Calculated properties

rev-vdW-DF2 predicts that the band of the C-O stretch of O bonded to C and three Mo (one mode per cell) at the reacting site after the step W(CO)6 → W(CO)5* + CO* on bare Mo(110) (1.1 nm² cell) (remark: such values missed their lab check in r2SCAN+rVV10; the product may have lower forms) has a band position (harmonic approximation) of 1030 cm⁻¹.
rev-vdW-DF2 gives the band of the antisymmetric Ga-N stretch of N bonded to three Ga and Hf (the 2nd highest in wavenumber of 3 such; 2 modes per cell) at the reacting site after the step Hf(NMe2)4 → Hf(NMe2)3* + NMe2* on GaN(10-10) (bare) (in-plane cell area of 1.0 nm²) (remark: the product may have lower forms) an intensity-weighted average harmonic wavenumber of 589 cm⁻¹.
PBEsol predicts that the band of the bend of OH bonded to Hf (mixed with the torsion of OH bonded to Si; one mode per cell) at the reacting site after the step Hf-O-H* + ZrCl4 → Hf-O-ZrCl3* + HCl (earlier: HfCl4 binds at O-H and loses Cl as HCl, then H2O replaces the grafted group's Cl with OH, releasing HCl (three times)) on OH-terminated α-cristobalite SiO<sub>2</sub>(101) with 4.9 single Si-OH groups per nm² (in-plane cell area of 1.6 nm²) (remark: such values missed their lab check in r2SCAN+rVV10; the product may have lower forms) has a band position (harmonic approximation) of 490 cm⁻¹.
PBEsol gives the F<sub>i</sub>–Bi<sub>Ge</sub> pair in germanium-I (at the measured lattice, charge 0, C3v symmetry, local vibrational mode: the only one, mainly a stretch of Ge-F) (remark: the cell may be too small; may depend on the cell's size and k-points) a harmonic wavenumber ν̃ of 341 cm⁻¹.